AgCu3Ge2S6 [No. 1] by PET-OMAD-S (machine-learned potential) => shear sound speed (polycrystalline) 2.285 km/s, Debye temperature from elastic wave velocities 288.0 K
BaGa2Te4 [No. 66] by PBEsol => shear sound speed (polycrystalline) 1.582 km/s, Debye temperature from elastic wave velocities 161.6 K
Ag2AsIn4PTe4 [No. 21] by BEEF-vdW => shear sound speed (polycrystalline) 1.648 km/s, Debye temperature from elastic wave velocities 170.8 K
Cu5NiSn2 [No. 25] by MACE-MPA-0 (machine-learned potential) => shear sound speed (polycrystalline) 2.092 km/s, Debye temperature from elastic wave velocities 289.8 K
Al3Co8Si5 [No. 1] by PET-OMat-S (machine-learned potential) => shear sound speed (polycrystalline) 4.097 km/s, Debye temperature from elastic wave velocities 605.5 K
Be2Cd2SSe4Zn [No. 8] by PET-OMat-S (machine-learned potential) => shear sound speed (polycrystalline) 2.362 km/s, Debye temperature from elastic wave velocities 278.4 K
CaPb4S5 [Immm] by PBEsol => shear sound speed (polycrystalline) 2.199 km/s, Debye temperature from elastic wave velocities 248.7 K
As8TaW7 [No. 8] by SevenNet-l3i5 (machine-learned potential) => shear sound speed (polycrystalline) 1.852 km/s, Debye temperature from elastic wave velocities 243.4 K
Hf2Bi3Sb3 [Cm] by HSE06 => shear sound speed (polycrystalline) 1.950 km/s, Debye temperature from elastic wave velocities 217.8 K
NiPt3Si4 [No. 6] by r2SCAN => shear sound speed (polycrystalline) 2.757 km/s, Debye temperature from elastic wave velocities 378.1 K
BiTe3Y4 [No. 65] by PBEsol => shear sound speed (polycrystalline) 2.066 km/s, Debye temperature from elastic wave velocities 224.7 K
BiDyO8V2 [No. 119] by SevenNet-0 (machine-learned potential) => shear sound speed (polycrystalline) 2.505 km/s, Debye temperature from elastic wave velocities 345.9 K
Fe4Ge5La4Si3 [No. 8] by SevenNet-0 (machine-learned potential) => shear sound speed (polycrystalline) 2.035 km/s, Debye temperature from elastic wave velocities 255.4 K
FeO6RuSr [No. 149] by r2SCAN => shear sound speed (polycrystalline) 3.150 km/s, Debye temperature from elastic wave velocities 444.3 K
Co6FeNiPd [No. 8] by EAM (force field) => shear sound speed (polycrystalline) 2.443 km/s, Debye temperature from elastic wave velocities 360.7 K
Mn3Fe3Ni4 [P4/mmm] by PBEsol (remark: doubtful) => shear sound speed (polycrystalline) 3.756 km/s, Debye temperature from elastic wave velocities 567.1 K
Fe5TaTi4 [No. 123] by r2SCAN (remark: doubtful) => shear sound speed (polycrystalline) 3.128 km/s, Debye temperature from elastic wave velocities 424.4 K
Co3Pt5 [P4/mmm] by PBEsol => shear sound speed (polycrystalline) 2.583 km/s, Debye temperature from elastic wave velocities 361.0 K
As3Fe2Ge5P5Si3 [No. 1] by PET-OMat-S (machine-learned potential) => shear sound speed (polycrystalline) 3.734 km/s, Debye temperature from elastic wave velocities 469.1 K
MgSSeTe4Zn5 [No. 6] by SevenNet-l3i5+D3(BJ) (machine-learned potential) => shear sound speed (polycrystalline) 1.865 km/s, Debye temperature from elastic wave velocities 209.7 K
AlAu3Ga2Ti3Zn3 [No. 2] by PET-OMAD-S (machine-learned potential) => shear sound speed (polycrystalline) 2.194 km/s, Debye temperature from elastic wave velocities 294.7 K
Mg6Si3Ge [Amm2] by PET-OMAD-S (machine-learned potential) => shear sound speed (polycrystalline) 3.201 km/s, Debye temperature from elastic wave velocities 398.0 K
ordered Ta0.5Nb0.5Ni [No. 74] by r2SCAN => shear sound speed (polycrystalline) 2.644 km/s, Debye temperature from elastic wave velocities 363.8 K
Cd5HgS3SeTe2 [No. 8] by Stillinger-Weber (force field) => shear sound speed (polycrystalline) 2.174 km/s, Debye temperature from elastic wave velocities 237.0 K